| formula | space group | case | method | remark | result |
|---|---|---|---|---|---|
| hexagonal tungsten carbide | - | (10-11) top surface, current in that plane and perpendicular to [-12-10], single crystal with fully diffuse surfaces | r2SCAN + a Boltzmann size-effect model | not checked against measurements; its bulk resistivity comes from a calculation that missed its lab check | thin-film resistivity at 295 K and 5 nm thickness 49.5 μΩ·cm; thin-film resistivity at 295 K and 10 nm thickness 32.3 μΩ·cm; thin-film resistivity at 295 K and 20 nm thickness 22.7 μΩ·cm |
| rocksalt yttrium monosulfide | Fm-3m, cubic | averaged over orientations, single crystal with fully diffuse surfaces | r2SCAN + SOC + a Boltzmann size-effect model | not checked against measurements; its bulk resistivity comes from a calculation that missed its lab check | thin-film resistivity at 295 K and 5 nm thickness 33.4 μΩ·cm; thin-film resistivity at 295 K and 10 nm thickness 28.3 μΩ·cm; thin-film resistivity at 295 K and 20 nm thickness 25.9 μΩ·cm; thin-film resistivity at 295 K and 50 nm thickness 24.5 μΩ·cm |
| MgAlSi | Pnma, orthorhombic | (101) top surface, current along [010], single crystal with fully diffuse surfaces | r2SCAN + a Boltzmann size-effect model | not checked against measurements; its bulk resistivity comes from a calculation that missed its lab check | thin-film resistivity at 295 K and 5 nm thickness 16.0 μΩ·cm; thin-film resistivity at 295 K and 10 nm thickness 12.3 μΩ·cm; thin-film resistivity at 295 K and 20 nm thickness 10.2 μΩ·cm |
| C49 HfSi2 | Cmcm | (100) top surface, current along [001], single crystal with fully diffuse surfaces | r2SCAN + a Boltzmann size-effect model | not checked against measurements; its bulk resistivity comes from a calculation that missed its lab check | thin-film resistivity at 295 K and 5 nm thickness 28.5 μΩ·cm; thin-film resistivity at 295 K and 10 nm thickness 20.7 μΩ·cm; thin-film resistivity at 295 K and 20 nm thickness 16.3 μΩ·cm |